DFT results

crystal & space group & case & functional & remark & result \\
\hline
carbon as an impurity at the asymmetrical 86° (8 $\bar{9}$ 1 5)//(4 $\bar{3}$ $\bar{1}$ $\bar{1}$5) boundary in h.c.p. ruthenium & - & minimum-energy arrangement found, solute density 7.72 atoms nm⁻² & DFT-r2SCAN & not checked against measurements; the solute changed the boundary's structure; a lower structure may exist & segregation energy from its most stable site in bulk Ru (negative if bound) (mean per solute atom) -1.38 eV \\
aqueous C6H4O7⁴⁻ & - & singlet; ligand, in any protonation state: citrate & B3LYP-D4/C-PCM with no outer waters & - & zero-point energy 267.3 kJ/mol \\
polar orthorhombic (Pca21) Hf0.5Zr0.5O2 with V on 6.25% of the cation sites and N on 3.12% of the anion sites & - & stress-free, one quasi-random Hf15Zr15V2O62N2 cell, uniform polarization reversal with oxygen crossing the cation planes, through Pbcm & DFT (LDA) & not checked against measurements & switching barrier 127.4 meV per formula unit; energy of the reversed state relative to the start, with the dopants left in place -0.1 meV per formula unit; spontaneous polarization (half the charge switched along c) 68.3 μC/cm² \\
TMCS on bare Co(0001) & - & coverage 1.19 per nm², reacted: split into SiC2H6 (on Co), CH3 (on Co) and Cl (on Co), 1 Si-C and 1 Si-Cl bonds opened & r2SCAN+rVV10 & this method missed its lab check; other products may be lower & reactive adsorption energy from the gas (negative if exothermic) -1.54 eV \\
V_O + Cl near the interface of a-SiO$_2$ on a-InGaZnO$_4$ & - & a-InGaZnO$_4$ side of interface 1, d = 1.3 Å & DFT-r2SCAN & one site in one model; a lower structure may be missing; not checked against measurements & passivation reaction energy (negative if exothermic) exchanging atoms with Cl2 molecules (Fermi level at mid-gap of amorphous InGaZnO4) -1.07 eV; passivation reaction energy (negative if exothermic) from HCl, releasing 1/2 H2 (Fermi level at mid-gap of amorphous InGaZnO4) -0.10 eV \\
zinc blende AlP & F$\bar{4}$3m & silicon substitutional on aluminum ($\mathrm{Si_{Al}}$), q = +1, defect density 1×10²⁰ cm⁻³, without phonon-carrier scattering & PBEsol (partly with r2SCAN force constants) + T-matrix and Boltzmann transport & the same calculation in r2SCAN missed its lab check on dopants that give free carriers; the defect's scattering is probably a little low & reduction of the lattice thermal conductivity at 300 K 12 %; added thermal resistivity at 300 K 1.7 m K/kW \\
H at the Ir/TaN coincidence phase boundary, (111) plane of Ir against the N-terminated (0001) plane of WC-type TaN & - & 1.02 nm² of interface per solute atom, surface cell ratio 16:13, relative rotation 13.9°, residual TaN strain 2.7% / 2.7% & RPBE & the same calculation in r2SCAN missed its lab check; an idealized interface, with no sites tried inside the TaN; the fracture surfaces are metastable & Rice-Wang change in the work of separation per solute atom (negative if embrittling) (solute on the TaN fracture surface) -1.05 eV \\
the gas-phase dissociative electron attachment e⁻ + Mg(NH2)(OiPr) → Mg(OiPr)⁻ + NH2 & - & - & r2SCAN-D4//ωB97X-D3(BJ) & not checked against measurements & thermochemical threshold energy at 0 K 2.16 eV \\
H atom loss from gaseous AlH$_2$(SH) to form AlH(SH) & - & - & B2GP-PLYP-D3(BJ)//ωB97X-D3(BJ) & not checked against measurements & bond dissociation energy at 0 K 3.47 eV \\
Mo in place of one Si atom 1.4 Å below the Si-terminated MnP-type RhSi(011) surface & - & axes b < a < c & RPBE on rescaled rev-vdW-DF2 geometries & the same calculation in rev-vdW-DF2 missed its lab check on pure metals; a whole plane shifted sideways, so it may depend on the slab's size; reference state: a whole plane shifted sideways, so it may depend on the slab's size & segregation energy (from the like site 4.2 Å deep, negative if this site is favored) -0.17 eV \\
a-In–Ga–Zn–O with cation ratio In:Ga:Zn = 1:4:1 & - & Ga atom (neighbours O at 1.84, 1.90, 1.94, 1.96 and 2.03 Å; nearest metal Ga at 2.92 Å; 2.51 Å from the defect) at interstitial H (charge +1; as a hydroxyl; nearest metals Ga at 2.5 Å, Ga at 2.5 Å, Ga at 2.7 Å, Ga at 2.7 Å and Ga at 2.8 Å) & LAK ΔSCF on r2SCAN geometries & not checked against measurements; a learned potential made the glass; without the cell's charged background, about 0.2 eV higher per unit of positive charge & core-level Ga 2p binding-energy shift (relative to its element's mean in the defect-free film) 0.32 eV \\
4H-SiC & P63mc & N on C's site next to interstitial H, 4H polytype, charge 0, on the C site with 4 Si at 1.89 Å & DFT-r2SCAN & such values missed their lab check; the frozen core may make Si's shifts 10 to 20% too large & initial-state Si 2p binding-energy shift from the perfect crystal (mean over 2 atoms 1.4 Å from the defect's centre) 0.48 eV; initial-state Si 2p binding-energy shift from the perfect crystal (mean over 2 atoms 2.6 Å from the defect's centre) 0.55 eV; initial-state Si 2p binding-energy shift from the perfect crystal (one atom 2.7 Å from the defect's centre) 0.01 eV; initial-state Si 2p binding-energy shift from the perfect crystal (one atom 2.8 Å from the defect's centre) -0.07 eV; initial-state Si 2p binding-energy shift from the perfect crystal (mean over 2 atoms 3.6 Å from the defect's centre) 0.00 eV \\
reactant complex of the gas-phase ligand exchange Ta((CH3)3CN)(N(CH3)2)3 + AlH3 → TaH((CH3)3CN)(N(CH3)2)2 + AlH2(N(CH3)2) & - & spin singlet & ωB97X-D3(BJ) & - & entropy at 298 K and 1 bar relative to the separated reactants -166.2 J/(mol K); Ta-Al distance (additional bond between the two reactants) 2.87 Å; Ta-Al Mayer bond order (additional bond between the two reactants) 0.28; N-Al distance (additional bond between the two reactants) 1.89 Å; N-Al Mayer bond order (additional bond between the two reactants) 0.75; total Hirshfeld charge on the first reactant's atoms 0.23 e \\
the gas-phase reaction Hf(CH3)2Cp2 + SiH(OSiH3)3 → Hf(Si(OSiH3)3)(CH3)Cp2 + CH4 & - & second reactant: a molecular model of a hydride; surface modeled: silica & ωB97M-V//ωB97X-D3(BJ) & - & Eckart tunneling factor at the highest transition state (100 °C) 2.1; Eckart tunneling factor at the highest transition state (200 °C) 1.6; Eckart tunneling factor at the highest transition state (300 °C) 1.4; Eckart tunneling factor at the highest transition state (400 °C) 1.2 \\
clean tungsten (110) surface & - & ordered monolayer of the amine C18H39N (R-NH2 → RNH2*, R = octadecyl), molecular coverage 4.04 nm⁻², 2 per periodic cell & rev-vdW-DF2 & this kind of calculation missed its lab check & monolayer thickness (from the uncoated surface's top atom to the molecules', not counting H) 17.9 Å \\
RuCp2 adsorbed on TiN(111), with a full layer of NH in the places of the next N & - & coverage 1.08 per nm², intact & r2SCAN+rVV10 & not checked against measurements; an idealized termination & adsorption energy (negative if bound) -0.63 eV \\